PBEsol gives Zn4SeS2Te (No. 82) ((100) in-plane biaxial strain of -2%) a low-frequency dielectric constant of 10.1.
LDA predicts that LuNbSi (P4/nmm) has a calculated band gap Eg of 0.00 eV.
r2SCAN predicts that BaMgSe2 (No. 63) (cell parameters taken from BaMgS2) (remark: without LO-TO splitting) has a highest optical phonon frequency at Γ of 372 cm^-1.
r2SCAN gives La2YMoO6 (No. 1) (remark: not the ground state; doubtful) an effective mass of electrons of 2.29 m_e.